Computed values

Compound, Space group, Case, Theory, Remark, Result
HfMn4As2 (100), P4_2/mnm, 10.4 Å slab, MACE-MPA-0 (machine-learned potential), -, surface energy γ 1.3 J/m²
beta-Cr2N, P-31m, "Cu_Cr, sublattice concentration 1/18", r2SCAN+rVV10, -, D(E) averaged from about 0.4 eV below to about 0.4 eV above E_F 0.966 states/eV per atom
SnSe3, P21/m, -, DFT-PBEsol, -, minimum interatomic distance 2.235 Å
2H-NbSe2, -, "Fe_Nb, sublattice concentration 1/8", r2SCAN+rVV10, -, lattice parameter c 12.93 Å; ⟨d⟩ from the doped site to its 6 NNs 2.492 Å
ordered TaW0.5Mo0.5S4, P-6m2, -, vdW-DF-cx, -, D(E) averaged from about 0.4 eV below to about 0.4 eV above E_F 0.345 states/eV per atom
Li4BaBi2, R-3m, "(10-10) surface, 5.6 Å film", DFT-HSE06, "doubtful: the cells may differ in a second way, such as a distortion that only some of them made, so their differences needn't come from the stated change", calculated bandgap energy 0.9 eV
Li2SiSe3, Cmc2_1, -, TASK, -, effective mass of electrons 0.70 m_0
RuPt2, I4/mmm, "V_Ru×, simulation box of 27 atoms", DFT-PBEsol, -, D(E) averaged from about 0.4 eV below to about 0.4 eV above E_F 1.223 states/eV per atom
K2NaSbO4, I-4, "(100) surface, 6.1 Å film", DFT-HSE06, doubtful: it includes the strain energy of another functional's geometry, surface energy γ 0.3 J/m²
Ta2Mo5 (0001), R-3m, 6.4 Å slab, r2SCAN+SOC, doubtful: it includes the strain energy of another functional's geometry, surface energy γ 3.2 J/m²
ordered Na0.8Li0.2I, Immm, -, DFT-PBEsol, -, calculated minimum direct energy gap 3.644 eV
ordered SnSi1.5Ge0.5C2, Imm2, -, mBEEF, -, calculated bandgap energy 0.0 eV